Simulation summary

[PBEsol on HSE06 geometries] (001)Si/SiO2 structure (model no. 3), Si dangling bond (backed by three Si, a centre of the Pb family) with B in place of the Si (charge -1; spin moment 1 μB; 1.1 Å into the Si from the interface; nearest its centre are B at 0.0 Å, Si at 1.9 Å and Si at 2.0 Å) in a stack (remark: atoms' shifts narrowly missed their lab check; one small model of the interface): defect-induced initial-state O 1s core-level shift for one atom 4.2 Å from the defect center = -0.30 eV
[PBEsol on HSE06 geometries] bilayer of a-ZrO2 on top of a-Al2O3, O vacancy (charge 0; 2.0 Å into the amorphous Al2O3 from the interface; nearest its centre are Al at 1.6 Å, Al at 1.8 Å and Al at 2.2 Å) in a stack (remark: atoms' shifts narrowly missed their lab check; one small model of the interface): defect-induced initial-state O 1s core-level shift for one atom 3.3 Å from the defect center = 0.02 eV, defect-induced initial-state Al 2p core-level shift for one atom 3.4 Å from the defect center = 0.10 eV, defect-induced initial-state O 1s core-level shift for one atom 3.4 Å from the defect center = -1.07 eV, defect-induced initial-state Al 2p core-level shift for one atom 3.6 Å from the defect center = 0.19 eV
[PBEsol on HSE06 geometries] simulation model 2 of a non-crystalline SiO2 layer over non-crystalline InGaZnO4, O vacancy (charge +2; 2.9 Å into the amorphous SiO2 from the interface; nearest its centre are O at 2.6 Å, O at 2.6 Å and O at 2.7 Å) in a stack (remark: atoms' shifts narrowly missed their lab check; one small model of the interface; includes a wider rearrangement of the stack; atoms move off their sites): initial-state O 1s core-level shift (CLS) in binding energy due to the defect for a single atom at 2.6 Å from its centre (lower in value of 2 inequivalent sites there) = 0.42 eV, initial-state O 1s core-electron binding energy shift (ΔCEBE) induced by the defect on one atom lying 2.6 Å from its centre, the higher in value of 2 classes at that radius = 0.64 eV, initial-state O 1s core-level shift (CLS) in binding energy due to the defect for a single atom at 2.7 Å from its centre (lower in value of 2 inequivalent sites there) = 0.79 eV, initial-state O 1s core-electron binding energy shift (ΔCEBE) induced by the defect on one atom lying 2.7 Å from its centre, the higher in value of 2 classes at that radius = 0.94 eV, defect-induced initial-state Si 2p core-level shift for one atom 2.8 Å from the defect center = 0.60 eV, defect-induced initial-state In 3d core-level shift for one atom 2.9 Å from the defect center = 1.17 eV
[PBEsol on HSE06 geometries] (001)-oriented monoclinic HfO2 on amorphous SiO2, O vacancy (charge -2; 5.9 Å into the monoclinic HfO2 from the interface; nearest its centre are Hf at 1.8 Å, Hf at 1.9 Å and Hf at 2.0 Å) in a stack (remark: atoms' shifts narrowly missed their lab check; one small model of the interface): defect-induced initial-state O 1s core-level shift for one atom 3.6 Å from the defect center = -0.40 eV, initial-state Hf 4f core-level shift (CLS) in binding energy due to the defect for a single atom at 3.6 Å from its centre (lower in value of 2 inequivalent sites there) = -0.65 eV, initial-state Hf 4f core-electron binding energy shift (ΔCEBE) induced by the defect on one atom lying 3.6 Å from its centre, the higher in value of 2 classes at that radius = -0.24 eV
[PBEsol on HSE06 geometries] bilayer of a-HfO2 on top of a-InGa3Zn2O8, Sn on Ga's site with added H (charge +2; 2.3 Å into the amorphous InGa3Zn2O8 from the interface; nearest its centre are O at 1.3 Å, O at 1.8 Å and O at 2.2 Å) in a stack (remark: atoms' shifts narrowly missed their lab check; one small model of the interface; includes a wider rearrangement of the stack; atoms move off their sites): defect-induced initial-state O 1s core-level shift for one atom 3.8 Å from the defect center = 0.39 eV, defect-induced initial-state O 1s core-level shift for one atom 4.2 Å from the defect center = 0.12 eV, defect-induced initial-state Ga 2p core-level shift for one atom 4.4 Å from the defect center = -0.09 eV, defect-induced initial-state O 1s core-level shift for one atom 4.4 Å from the defect center = -0.11 eV, defect-induced initial-state O 1s core-level shift for one atom 4.5 Å from the defect center = 0.36 eV
[PBEsol on HSE06 geometries] bilayer of a-Hf0.5Zr0.5O2 on top of a-SiO2, O vacancy (charge 0; 5.6 Å into the amorphous Hf0.5Zr0.5O2 from the interface; nearest its centre are Zr at 2.0 Å, Zr at 2.1 Å and O at 2.3 Å) in a stack (remark: atoms' shifts narrowly missed their lab check; one small model of the interface; includes a wider rearrangement of the stack): initial-state O 1s core-electron binding energy shift (ΔCEBE) induced by the defect on one atom lying 3.5 Å from its centre, the higher in value of 2 classes at that radius = 0.11 eV, defect-induced initial-state O 1s core-level shift for one atom 3.7 Å from the defect center = 0.10 eV, defect-induced initial-state Hf 4f core-level shift for one atom 3.9 Å from the defect center = 0.14 eV, defect-induced initial-state O 1s core-level shift for one atom 3.9 Å from the defect center = 0.16 eV
[PBEsol on HSE06 geometries] nitrided SiO2 on the polar faces of 4H-SiC, interstitial H (charge +1; 0.2 Å into the amorphous SiO2 from the interface at the C face (000-1) of 4H-SiC; nearest its centre are H at 0.0 Å, N at 1.0 Å and Si at 2.4 Å) in a stack (remark: atoms' shifts narrowly missed their lab check; one small model of the interface): defect-induced initial-state O 1s core-level shift for one atom 3.5 Å from the defect center = 0.40 eV, defect-induced initial-state Si 2p core-level shift for one atom 3.5 Å from the defect center = 0.47 eV
[PBEsol on HSE06 geometries] bilayer of a-HfO2 on top of a-In3GaZn2O8, O vacancy with added NH (charge +2; 0.4 Å into the amorphous In3GaZn2O8 from the interface; nearest its centre are H at 1.7 Å, N at 1.7 Å and O at 1.9 Å) in a stack (remark: atoms' shifts narrowly missed their lab check; one small model of the interface; includes a wider rearrangement of the stack; the passivant doesn't stay bonded at the defect; a lower structure may be missing): defect-induced initial-state O 1s core-level shift for one atom 3.7 Å from the defect center = 0.19 eV, defect-induced initial-state In 3d core-level shift for one atom 3.8 Å from the defect center = 0.24 eV, defect-induced initial-state O 1s core-level shift for one atom 3.9 Å from the defect center = 0.32 eV, defect-induced initial-state Zn 2p core-level shift for one atom 3.9 Å from the defect center = 0.33 eV, defect-induced initial-state Zn 2p core-level shift for one atom 4.5 Å from the defect center = 0.26 eV